Calculated properties

- H_i point defect near the interface of a-La2O3 on a-HfO2, on the a-La2O3 side, 6.3 Å from interface 2, bonds: 1 O at charge +1, 4 La at charge -1, Fermi level at the valence band maximum of a-La2O3, chemical potential from H2 molecules: HISS (remark: one site in one model; not checked against measurements) E^f (q = +1) -3.87 eV
- CH2N(CH2)CH2CH2N adsorbed on the Co/Si-terminated CoSi2(110) surface: RPBE//rev-vdW-DF2 (remark: the same calculation in rev-vdW-DF2 missed its lab check) E_form (ref. CH4(g), NH3(g), H2(g)) 5.63 eV
- CH2C(C)CH2 adsorbed on the Al-terminated NiAl(100) surface: r2SCAN+rVV10//rev-vdW-DF2 (remark: the same calculation in rev-vdW-DF2 missed its lab check) formation energy with CH4(g) and H2(g) as reference states 3.47 eV
- CHCHCHCHCHCO on Rh(100): rev-vdW-DF2 (remark: this method missed its lab check) E_form (ref. CH4(g), H2O(g), H2(g)) 4.75 eV
- F on O's site in amorphous Ga-Zn oxide (Ga:Zn = 1:1), at an O site originally bonded to Ga at 1.85 Å, Ga at 1.86 Å, Ga at 1.87 Å, Fermi level at the conduction band minimum, against ½F2 and ½O2: DD-PBE0 (remark: a learned potential made the glass; not checked against measurements; one site in one model) defect formation energy E^f[X^q] for q = +1 0.62 eV
- vacant Si site near the interface between a SiO2 overlayer and Si0.5Ge0.5(001) constrained to the in-plane lattice of Si, z = 4.9 Å into Si0.5Ge0.5 from interface 1, NN: 2 Ge + 2 Si, EF = Si0.5Ge0.5 VBM, against Si: HSE (remark: one site in one model; a nearby site is lower; a lower state of another sort isn't counted; not checked against measurements) E^f (q = -1) 3.45 eV, E^f (q = -2) 3.91 eV
- interstitial O atom close to the interface between SiO2 and 4H-SiC(11-20), located 1.0 Å inside the amorphous SiO2 layer from interface 2, coordinated by 2 Si at charge +2 and by 2 Si at charge -2, Fermi level set to the 4H-SiC VBM, chemical potential from the O2 molecule: r²SCAN (remark: one site in one model; includes a wider rearrangement of the stack; the defect moves or rebonds away from this site; its depth differs with its charge; not checked against measurements) E^f (q = +2) -4.23 eV, E^f (q = +1) -2.84 eV
- N vacancy near the interface of a Si3N4 layer on the polar faces of GaN, 1.4 Å into the GaN from interface 1, the Ga face, (0001), of GaN against Si3N4, at a site bonded to 4 Ga, Fermi level at the VBM of GaN, against N2 molecules: r²SCAN (remark: one site in one model; a lower state of another sort isn't counted; not checked against measurements) E^f (q = -1) 6.58 eV
- Hf(NH2)F2 adsorbed on the Hf/N-terminated HfN(100) surface: RPBE//rev-vdW-DF2 (remark: the same calculation in rev-vdW-DF2 missed its lab check) formation energy relative to Hf(s), HF(g), NH3(g) and H2(g) -4.92 eV
- CH2CH2OH* on hfac-precovered Ru(0001) (1.3 hfac/nm²), 1.59 nm² cell, hfac: hexafluoroacetylacetonate: r2SCAN+rVV10//rev-vdW-DF2 (remark: the same calculation in rev-vdW-DF2 missed its lab check on clean surfaces) E_form (ref. CH4(g), H2O(g), H2(g)) 0.82 eV
- interstitial H in amorphous In-La oxide (In:La = 5:1), mean over 5 sites with 3 In around the hydroxyl's O, Fermi level at the conduction band minimum, against ½H2: HSE (remark: a learned potential made the glass; not checked against measurements) defect formation energy E^f[X^q] for q = +1 -0.83 eV
- oxygen vacancy in amorphous In–Ga–Sn–O (In:Ga:Sn = 4:1:1), averaged over sites, EF = CBM, ½O2 reference: HISS (remark: a learned potential made the glass; not checked against measurements) defect formation energy E^f[X^q] for q = +2 3.31 eV
- N on O's site near the interface of amorphous SiO2 on amorphous InGaZnO4, 1.3 Å into the amorphous InGaZnO4 from interface 1, at a site bonded to 1 Ga + 2 In, Fermi level at the VBM of amorphous InGaZnO4, against N2 molecules and O2 molecules: HSE (remark: one site in one model; includes a wider rearrangement of the stack; a lower state of another sort isn't counted; not converged with the cell's size; an unsure charge correction; not checked against measurements) E^f (q = +5) -5.16 eV
- Al(EtCp)Cl adsorbed on Al-terminated Ni2Al3(10-11): RPBE//rev-vdW-DF2 (remark: the same calculation in rev-vdW-DF2 missed its lab check) formation energy relative to Al(s), CH4(g), HCl(g) and H2(g) 6.42 eV
- SiH2CH3 adsorbed on Co/Si-terminated CoSi(100) precovered with 20.5 Co per nm², 1.17 nm² cell: optB88-vdW//rev-vdW-DF2 (remark: the same calculation in rev-vdW-DF2 missed its lab check on clean surfaces; an adsorbed state may be short-lived) E_form (ref. CH4(g), SiH4(g), H2(g)) -1.82 eV, adsorption energy penalty vs. the clean surface (positive = weaker binding) -0.96 eV
- CHCCH(CH)O on Ir(100): rev-vdW-DF2 (remark: this method missed its lab check) E_form (ref. CH4(g), H2O(g), H2(g)) 3.90 eV
- CC(O)CHC(O)O on Pt(111): rev-vdW-DF2 (remark: this method missed its lab check) E_form (ref. CH4(g), H2O(g), H2(g)) 6.95 eV
- F interstitial in amorphous In-Ga-Zn-O (In:Ga:Zn = 3:2:1), site where it relaxes to a fluoride ion in the -1 charge state, F coordinated to two Zn (2.06, 2.16 Å) and one In (2.58 Å), Fermi level at the CBM, referenced to ½F2: DD-PBE0 (remark: a learned potential made the glass; not checked against measurements; one site in one model; includes a lasting rearrangement of the glass) defect formation energy E^f[X^q] for q = -1 -3.75 eV
- O vacancy near the interface of a SiO2 layer on the polar faces of Al0.25Ga0.75N, a-SiO2/Al0.25Ga0.75N(000-1) N-face, interface 2, 2.7 Å into the a-SiO2, site bonded to 2 Si, EF = E_VBM(Al0.25Ga0.75N), O2 molecule reference: HISS (remark: one site in one model; includes a wider rearrangement of the stack; not converged with the cell's size; not checked against measurements) E^f (q = +2) -1.75 eV
- Al(C2H5) adsorbed on Al/Ru-terminated RuAl(110): rev-vdW-DF2 (remark: this method missed its lab check) E_f [reference phases: Al(s), CH4(g), H2(g)] -0.21 eV
- oxygen vacancy near the interface between Al2O3 and In-terminated InP(001), 5.8 Å into the amorphous Al2O3 from interface 2, the lower cation-terminated (001) face of InP against Al2O3, at a site bonded to 3 Al, Fermi level at the VBM of InP, against O2 molecules: HSE (remark: one site in one model; a nearby site is lower; a lower state of another sort isn't counted; not converged with the cell's size; a lower structure may be missing; not checked against measurements) E^f (q = +2) 4.09 eV
- interstitial O atom close to the interface of a-Al2O3 with bixbyite-type In2O3(001), 2.7 Å into the amorphous Al2O3 from interface 2, bonded to 1 Al + 1 In + 1 O at charge +2, bonded to 2 Al + 2 In at charge -2, Fermi level at the VBM of bixbyite In2O3, against O2 molecules: HISS (remark: one site in one model; not checked against measurements) E^f (q = 0) 0.70 eV
- WCl adsorbed on Si-terminated tetragonal WSi2(112) precovered with 12.1 Si per nm², 1.24 nm² cell: RPBE//rev-vdW-DF2 (remark: the same calculation in rev-vdW-DF2 missed its lab check on clean surfaces) E_f [reference phases: W(s), HCl(g), H2(g)] -0.23 eV, adsorption energy penalty vs. the clean surface (positive = weaker binding) 0.75 eV
- As_Ga defect near the Al2O3-on-In0.5Ga0.5As(110) interface, 5.0 Å into the In0.5Ga0.5As from interface 2, the lower (110) face of In0.5Ga0.5As against Al2O3, at a site bonded to 4 As, Fermi level at the VBM of In0.5Ga0.5As, against grey As and α-Ga: HSE (remark: one site in one model; a hybrid's energy for a metal is a doubtful reference; not checked against measurements) E^f (q = +2) 1.73 eV, E^f (q = +1) 1.84 eV, E^f (q = 0) 2.25 eV
- a P vacancy near the interface of pseudomorphic In0.5Ga0.5As on InP(001), 5.2 Å into the InP from interface 1, at a site bonded to 4 In, Fermi level at the VBM of In0.5Ga0.5As, against black P: HSE (remark: one site in one model; not checked against measurements) E^f (q = +3) 2.85 eV, E^f (q = +2) 2.81 eV, E^f (q = +1) 2.37 eV, E^f (q = 0) 3.06 eV, E^f (q = -1) 3.55 eV
- Ge vacancy near the Al2O3/Ge(001) interface, 0.6 Å into the Ge from interface 1, the upper (001) face of Ge against Al2O3, at a site bonded to 2 Ge + 2 O, Fermi level at the VBM of Ge, against Ge: HISS (remark: one site in one model; includes a wider rearrangement of the stack; not converged with the cell's size; not checked against measurements) E^f (q = -2) 3.12 eV
- O vacancy near the interface of SiO2 on relaxed Si0.25Ge0.75(001), 0.4 Å into the Si0.25Ge0.75 from interface 2, at a site bonded to 2 Si, Fermi level at the VBM of Si0.25Ge0.75, against O2 molecules: HSE (remark: one site in one model; not checked against measurements) E^f (q = 0) 4.47 eV
- a Ga vacancy near the interface of pseudomorphic Al0.25Ga0.75N on GaN(0001), 1.0 Å into the GaN from interface 1, the Ga face, (0001), of GaN against Al0.25Ga0.75N, at a site bonded to 4 N, Fermi level at the VBM of GaN, against α-Ga: HISS (remark: one site in one model; a broken-symmetry spin state; a hybrid's energy for a metal is a doubtful reference; not checked against measurements) E^f (q = +1) 6.69 eV
- O_i point defect near the interface of a-ZrO2 on a-Al2O3, 4.3 Å into the amorphous ZrO2 from interface 1, bonded to 1 O + 2 Zr at charge +2, bonded to 3 Zr at charge -2, Fermi level at the VBM of amorphous ZrO2, against O2 molecules: r²SCAN (remark: one site in one model; includes a wider rearrangement of the stack; the defect moves or rebonds away from this site; its depth differs with its charge; not checked against measurements) E^f (q = +2) -0.08 eV
- an O vacancy near the interface of amorphous La2O3 on amorphous SiO2, 4.9 Å into the amorphous La2O3 from interface 2, at a site bonded to 4 La, Fermi level at the VBM of amorphous La2O3, against O2 molecules: HISS (remark: one site in one model; not checked against measurements) E^f (q = +1) 2.00 eV, E^f (q = 0) 6.81 eV
- a Si vacancy near the interface of Si4O5N2 on Si(001), 3.4 Å into the Si from interface 1, at a site bonded to 4 Si, Fermi level at the VBM of Si, against Si: HISS (remark: one site in one model; a nearby site is lower; a lower state of another sort isn't counted; a broken-symmetry spin state; not checked against measurements) E^f (q = 0) 4.64 eV
- Hf substituting for In near the a-HfO2/a-In3GaZn2O8 interface, 6.6 Å into the amorphous In3GaZn2O8 from interface 1, at a site bonded to 6 O, Fermi level at the VBM of amorphous In3GaZn2O8, against hcp Hf and tetragonal In: HISS (remark: one site in one model; a hybrid's energy for a metal is a doubtful reference; not checked against measurements) E^f (q = +1) -9.00 eV